| Formula | System | Functional | Remark | Result |
|---|---|---|---|---|
| the aqueous cleavage of the Si-O bond of Si(OH)2-O in the ring Si(OH)2O(SiH2O)4 (a cluster model of SiO2) by HF with H3O⁺ | 3 further explicit waters, etchant at 1 mol/L, its parts already together, associative path | ωB97M-V/C-PCM//B3LYP-D4 | this method missed its lab check | Gibbs energy change ΔG for forming the prereaction complex from the separated reactants at 25 °C 24.0 kJ mol⁻¹; ΔG$_{TS1}$ referenced to the separate reactants (Si–F bond making and H transfer, T = 25 °C) 76.7 kJ mol⁻¹; Gibbs free energy of the first intermediate (adduct) relative to the separated reactants at 25 °C 50.1 kJ mol⁻¹; TS2 free energy referenced to the free reactants (H-transfer step, T = 25 °C) 60.8 kJ mol⁻¹; Gibbs energy ΔG of the 2nd intermediate (addition complex) relative to the infinitely separated reactants at 25 °C 24.5 kJ mol⁻¹; relative free energy of TS3 (2 H transfers, 25 °C, isolated reactants = 0) 40.8 kJ mol⁻¹ |
| the aqueous cleavage of the Si-Ge bond of SiH3-GeH3 (a cluster model of SiGe) by HF | 3 further explicit waters, etchant at 1 mol/L, associative path | DLPNO-CCSD(T)/CBS//B3LYP-D4 plus ωB97M-V/SMD solvation | this method missed its lab check | Gibbs energy change ΔG for forming the prereaction complex from the separated reactants at 25 °C 31.0 kJ mol⁻¹; Gibbs free energy of the first transition state (Si-F bond formation and 2 H transfers) relative to the separated reactants at 25 °C 90.0 kJ mol⁻¹; Gibbs energy of the addition intermediate at 25 °C measured from the isolated reactants 88.9 kJ mol⁻¹; free energy of the second transition state (Si–Ge bond breaking and 2 hydrogen transfers) with respect to the isolated reactants at 25 °C 95.4 kJ mol⁻¹; ΔG of the product complex vs. separated reactants (25 °C) -43.6 kJ mol⁻¹ |
| Ga–N bond cleavage in GaCl$_2$(H$_2$O)-NH$_2$ (a cluster model of GaN) by OH⁻ in aqueous solution | hydrolysis in 1 M etchant with 3 extra explicit solvent waters | ωB97M-V/C-PCM//B3LYP-D4 | this method missed its lab check; includes the metal's uptake of water; the metal may hold too few waters | Gibbs energy change ΔG for forming the prereaction complex from the separated reactants at 25 °C -46.9 kJ mol⁻¹; transition-state Gibbs energy with respect to the separated reactants (Ga–N scission, 25 °C) -20.4 kJ mol⁻¹; ΔG of the product complex vs. separated reactants (25 °C) -36.6 kJ mol⁻¹ |
| B–O bond cleavage in B(OH)$_2$-OSi(OH)$_3$ (a borosilicate glass cluster model) by HF$_2$⁻ in aqueous solution | 3 extra explicit H2O, [etchant] = 1 M, associative pathway | PBE0-D3(BJ)/SMD//B3LYP-D4 | this method missed its lab check | Gibbs energy change ΔG for forming the prereaction complex from the separated reactants at 25 °C -2.3 kJ mol⁻¹; ΔG$_{TS1}$ referenced to the separate reactants (B–F bond making and H transfer, T = 25 °C) 38.0 kJ mol⁻¹; Gibbs free energy of the first intermediate (adduct) relative to the separated reactants at 25 °C 6.5 kJ mol⁻¹; TS2 free energy referenced to the free reactants (H-transfer step, T = 25 °C) 14.1 kJ mol⁻¹; Gibbs energy ΔG of the 2nd intermediate (addition complex) relative to the infinitely separated reactants at 25 °C 4.9 kJ mol⁻¹; ΔG(isolated reactants → TS3) at 25 °C with B-O bond breaking and H transfer in TS3 35.3 kJ mol⁻¹ |
| Si-O bond breaking by HF$_2$⁻(aq) in a cluster model of hydrogen silsesquioxane (SiH$_3$-OSiH$_3$) | 3 extra explicit H2O, [etchant] = 1 M, associative pathway | r2SCAN-D4/SMD//B3LYP-D4 | this method missed its lab check | Gibbs energy change ΔG for forming the prereaction complex from the separated reactants at 25 °C 31.6 kJ mol⁻¹; Gibbs free energy of the first transition state (Si-F bond formation and 2 H transfers) relative to the separated reactants at 25 °C 56.2 kJ mol⁻¹; Gibbs energy of the addition intermediate at 25 °C measured from the isolated reactants 30.5 kJ mol⁻¹; free energy of the second transition state (Si–O bond breaking and 2 hydrogen transfers) with respect to the isolated reactants at 25 °C 36.0 kJ mol⁻¹; ΔG of the product complex vs. separated reactants (25 °C) 7.1 kJ mol⁻¹ |
| cleavage of the Ti-N bond by aqueous Cl⁻ in the Ti(OH)$_3$-NHTi(OH)$_3$ cluster model of an oxidized Ti nitride surface | 3 additional explicit waters, etchant concentration 1 mol/L, via initial coordination of the entering group to the metal | r2SCAN-D4/SMD//B3LYP-D4 | this method missed its lab check; includes the metal's uptake of water; the metal may hold too few waters; forms with a further bridge, which can be much lower, were left out | Gibbs energy change ΔG for forming the prereaction complex from the separated reactants at 25 °C -22.1 kJ mol⁻¹; relative Gibbs energy of TS1 (Ti-Cl formation, 25 °C, separated reactants taken as zero) 33.4 kJ mol⁻¹; Gibbs free energy of the first intermediate (bond intact, new non-water ligand on the metal) relative to the separated reactants at 25 °C 20.0 kJ mol⁻¹; Gibbs energy ΔG at 25 °C of transition state 2 (2 hydrogen transfers) referenced to infinitely separated reactants 72.1 kJ mol⁻¹; G(INT2) − G(separated reactants) at 25 °C (bond intact, new non-aqua ligand on the metal) -20.1 kJ mol⁻¹; Gibbs free energy of TS3 (Ti-N bond cleavage) relative to the separated reactants at 25 °C -5.2 kJ mol⁻¹ |
| Al–N bond cleavage by aqueous HF in [Al(OH)$_3$–NH$_2$]⁻ (a cluster model of AlN in alkaline solution) | 3 additional explicit waters, etchant concentration 1 mol/L, via initial coordination of the entering group to the metal | PBE0-D3(BJ)/SMD//B3LYP-D4 | this method missed its lab check; includes the metal's uptake of water; the metal may hold too few waters | Gibbs energy change ΔG for forming the prereaction complex from the separated reactants at 25 °C -68.0 kJ mol⁻¹; relative Gibbs energy of TS1 (Al-F formation, 25 °C, separated reactants taken as zero) -58.8 kJ mol⁻¹; Gibbs free energy of the intermediate (bond intact, new non-water ligand on the metal) relative to the separated reactants at 25 °C -102.9 kJ mol⁻¹; Gibbs energy at 25 °C of the second transition state, where the aluminum–nitrogen bond breaks, referenced to infinitely separated reactants -91.9 kJ mol⁻¹; ΔG of the product complex vs. separated reactants (25 °C) -105.6 kJ mol⁻¹ |
| Si–O bond cleavage in Si(OSiH$_3$)$_2$(OCH$_3$)-OSiH$_3$ (a cluster model of SiO$_2$) by HF$_2$⁻ in aqueous solution | 3 extra explicit H2O, [etchant] = 1 M, associative pathway | r2SCAN-D4/SMD//B3LYP-D4 | this method missed its lab check | Gibbs energy change ΔG for forming the prereaction complex from the separated reactants at 25 °C 24.1 kJ mol⁻¹; relative Gibbs energy of TS1 (Si-F formation, 25 °C, separated reactants taken as zero) 51.3 kJ mol⁻¹; Gibbs energy of the addition intermediate at 25 °C measured from the isolated reactants 22.3 kJ mol⁻¹; Gibbs free energy of TS2 (Si–O bond cleavage with H transfer) relative to the separated reactants at 25 °C 56.1 kJ mol⁻¹; ΔG of the product complex vs. separated reactants (25 °C) 8.7 kJ mol⁻¹ |
| the aqueous cleavage of the Si-O bond of Si(OH)2F-OSiH3 (a cluster model of SiO2) by HF | 3 further explicit waters, etchant at 1 mol/L, associative path | LC-ωPBE-D3(BJ)/SMD//B3LYP-D4 | this method missed its lab check | Gibbs energy change ΔG for forming the prereaction complex from the separated reactants at 25 °C 17.1 kJ mol⁻¹; Gibbs free energy of the first transition state (Si-F bond formation and 2 H transfers) relative to the separated reactants at 25 °C 42.9 kJ mol⁻¹; Gibbs free energy of the first intermediate (adduct) relative to the separated reactants at 25 °C 30.8 kJ mol⁻¹; Gibbs energy ΔG of the 2nd intermediate (addition complex) relative to the infinitely separated reactants at 25 °C 35.5 kJ mol⁻¹; Gibbs free energy of TS3 (Si-O bond cleavage) relative to the separated reactants at 25 °C 47.3 kJ mol⁻¹; ΔG of the product complex vs. separated reactants (25 °C) 19.7 kJ mol⁻¹ |
| aqueous cleavage of the Si-B bond of SiH2(OH)-BH3⁻ (a cluster model of boron-doped silicon) by HF2⁻ | 3 more waters included explicitly, 1 mol dm⁻³ etchant, proceeds directly with no adduct | ωB97M-V/SMD//B3LYP-D4 | this method missed its lab check; continuum solvation is poor at so high a charge | Gibbs energy change ΔG for forming the prereaction complex from the separated reactants at 25 °C 25.0 kJ mol⁻¹; free energy ΔG at 25 °C of the first activated complex, for transfer of H, taking the separated reactants as zero 117.1 kJ mol⁻¹; free energy ΔG$_{int}$ at 25 °C of the reaction intermediate prior to bond scission relative to the free reactants 52.3 kJ mol⁻¹; Gibbs energy of the second transition state relative to the separated reactants (Si-F forms and Si-B breaks, 25 °C) 57.3 kJ/mol; ΔG of the product complex vs. separated reactants (25 °C) -96.9 kJ mol⁻¹ |
| wet-etch step in which aqueous F⁻ breaks the Ge-O bond of the GeO$_2$ cluster model Ge(OGeH$_3$)(OH)$_2$-OGeH$_3$ | 3 extra explicit H2O, [etchant] = 1 M, associative pathway | r2SCAN-D4/SMD//B3LYP-D4 | this method missed its lab check | Gibbs energy change ΔG for forming the prereaction complex from the separated reactants at 25 °C 9.6 kJ mol⁻¹; relative Gibbs energy of TS1 (Ge-F formation, 25 °C, separated reactants taken as zero) 24.1 kJ mol⁻¹; Gibbs energy of the addition intermediate at 25 °C measured from the isolated reactants 6.0 kJ mol⁻¹; free energy of the second transition state (Ge–O bond breaking and 2 hydrogen transfers) with respect to the isolated reactants at 25 °C 51.6 kJ mol⁻¹; ΔG of the product complex vs. separated reactants (25 °C) 11.9 kJ mol⁻¹ |
| aqueous SiF$_3$-CH(SiH$_3$)$_2$ + F⁻ reaction (Si-C cleavage, SiC or SiCO cluster model) | 3 extra explicit H2O, [etchant] = 1 M, associative pathway | ωB97M-V/SMD//B3LYP-D4 | this method missed its lab check | Gibbs energy change ΔG for forming the prereaction complex from the separated reactants at 25 °C 33.9 kJ mol⁻¹; Gibbs energy of the first transition state relative to the separated reactants (Si-F forms and Si-O forms, 25 °C) 78.9 kJ/mol; Gibbs energy of the addition intermediate at 25 °C measured from the isolated reactants -2.9 kJ mol⁻¹; ΔG$_{TS2}$ relative to the free reactants (Si-C breaking with H transfer, T = 25 °C) 99.7 kJ mol⁻¹; ΔG of the product complex vs. separated reactants (25 °C) -98.3 kJ mol⁻¹ |